DFT results

BLYP run on Ba3Hf2SnO9 in P-3m1 finished: harmonic average of the effective mass of holes over crystal directions = 1.205 m₀
DFT-r2SCAN run on K6B2As3P in P1 finished: harmonic average of the effective mass of holes over crystal directions = 1.066 m₀, highest phonon frequency at q = 0 for the cell used in the calculation = 1070 1/cm, mixing enthalpy with respect to C2/c K3BP2 and C2/c K3BAs2 = 0.214 meV per atom